First-principles data

Si(100)-(2×1), with one F on each dimer atom, one impact of a neutral 5 eV H atom, incident along the normal, aimed at a point 0.1 Å from the highest Si atom, on a line that passes 0.59 Å from F 1.5 Å above the top and 0.10 Å from Si at the top, slab at 0 K, depths below the host's highest atom, negative above it
functional: r2SCAN molecular dynamics
remark: the total energy wasn't well conserved; one trajectory, not a mean
kinetic energy carried by the projectile 0.3 fs into the trajectory: 5.01 eV
kinetic energy carried by the projectile 2.3 fs into the trajectory: 4.96 eV
kinetic energy carried by the projectile 4.4 fs into the trajectory: 4.61 eV
kinetic energy carried by the projectile 6.6 fs into the trajectory: 3.83 eV
kinetic energy carried by the projectile 9.1 fs into the trajectory: 2.71 eV
kinetic energy carried by the projectile 11.6 fs into the trajectory: 3.82 eV